First-principles data

When the (001) surface of TiAl8 (space group I4/mmm) (5.8 Å film) is calculated with GAM, the calculated Eg is 0.0 eV.

We ran HSE06 on a (110)-oriented BeMgSe2 surface (space group I-42d) (10.0 Å film) and found that its calculated Eg is 3.8 eV.

We ran LDA on Ag2LaY3 (space group P4/mmm) and found that its calculated Eg is 0.0 eV.

When a (110)-oriented Au5Cs4K surface (space group P4/mmm) (8.8 Å film) is calculated with HSE06, the calculated Eg is 1.1 eV.

We ran PBEsol on Hf2MnO3 (space group P-62c) and found that its calculated Eg is 0.0 eV.

We ran HSE06 on Ba2MgSr8 (space group C2/m) and found that its calculated Eg is 0.0 eV.

We ran TASK on Ba3S5Si (space group P-43m) and found that its calculated Eg is 4.3 eV.

We ran HISS on Ti5Si (space group Cmmm) and found that its calculated Eg is 0.0 eV.

We ran HISS on a (100) film of N3V4 (about 8 Å thick, with Nb for the outermost V) and found that its calculated Eg is 0.0 eV.

We ran r²SCAN on a (10-10) film of Co4FePt (about 10 Å thick, with Pd for the outermost Co) and found that its calculated Eg is 0.0 eV.

We ran r²SCAN on the (10-11) surface of V7W6 (space group R-3m) (12.6 Å film) and found that its calculated Eg is 0.0 eV.

We ran HSEsol+SOC on a (010)-oriented In2Ti surface (space group Cmmm) (13.1 Å film) and found that its calculated Eg is 0.0 eV.

When TiFe3Al2 (space group P4/mmm) is calculated with HSE06, the calculated Eg is 0.0 eV.

We ran HISS on a (110)-oriented Ba8Pd2Pt3 surface (space group C2/m) (22.9 Å film) and found that its calculated Eg is 0.0 eV.

We ran PBEsol on tungsten dinitride (space group Fm-3m) and found that its calculated Eg is 0.0 eV.

We ran vdW-DF2 on a (111)-oriented columbium surface (space group Fd-3m) (6.6 Å film) and found that its calculated Eg is 0.0 eV. Experiment gives bulk Nb (phase not stated) a band gap of 0 eV (a metal, no gap).